Simulation summary

PBEsol gives the (010) TiV5 surface [P-1] a surface energy γ of 2.65 J/m².